Sn2Rh3La3Sb (space group Amm2, No. 38) was studied in DFT-PBEsol, where its avg. distance from Sb to its 12 NNs equals 3.151 angstrom.
Within DFT-PBEsol, SnRh3La3Sb2 (space group Amm2, No. 38) is found to have an avg. distance from Sb to its 12 NNs of 3.158 angstrom.